Hf2PdSb3 (P-4m2) by DFT (PBEsol) => crystal density 10.67 g/cm^3, energy relative to competing phases 69 meV per atom, density of states at the Fermi energy 0.50 per eV per atom
Cd3ZnS4 (P-43m) by r²SCAN+rVV10 => crystal density 4.69 g/cm^3, energy relative to competing phases 12 meV per atom, cohesive energy (E_coh) 3.07 eV per atom
Rb3YO3 (C2/m) by DFT (r2SCAN) => crystal density 3.90 g/cm^3, energy relative to competing phases 61 meV per atom, cohesive energy (E_coh) 4.21 eV per atom
ThSc2Co (Pnma) by r²SCAN+rVV10 => crystal density 7.11 g/cm^3, energy relative to competing phases 14 meV per atom, cohesive energy (E_coh) 5.07 eV per atom, density of states at the Fermi energy 1.06 per eV per atom
PbAl2O5 (Cmcm) by DFT (r2SCAN) => crystal density 6.11 g/cm^3, energy relative to competing phases 121 meV per atom, cohesive energy (E_coh) 5.33 eV per atom
WGa15Si8Te8 (C2) by r²SCAN+rVV10 => crystal density 5.04 g/cm^3, energy relative to competing phases 178 meV per atom, cohesive energy (E_coh) 3.58 eV per atom
ZrMnIr (Cmcm) by DFT (r2SCAN) => crystal density 11.47 g/cm^3, energy relative to competing phases 17 meV per atom, cohesive energy (E_coh) 6.04 eV per atom, density of states at the Fermi energy 0.95 per eV per atom
Al4CO4 (Cmc21) by r²SCAN+rVV10 => crystal density 2.76 g/cm^3, energy relative to competing phases 27 meV per atom, cohesive energy (E_coh) 6.32 eV per atom
Y2HfN3 (P-3m1) by DFT (r2SCAN) => crystal density 8.21 g/cm^3, energy relative to competing phases 9 meV per atom, cohesive energy (E_coh) 6.80 eV per atom, density of states at the Fermi energy 0.18 per eV per atom
MnW7Si16O48 (C2) by r²SCAN+U => crystal density 4.82 g/cm^3, energy relative to competing phases 95 meV per atom
CuV5O12 (C2) by r²SCAN+U => crystal density 3.56 g/cm^3, energy relative to competing phases 23 meV per atom
Pt5In (Cmmm) by DFT (r2SCAN) => crystal density 19.00 g/cm^3, energy relative to competing phases 4 meV per atom, cohesive energy (E_coh) 5.42 eV per atom, density of states at the Fermi energy 0.97 per eV per atom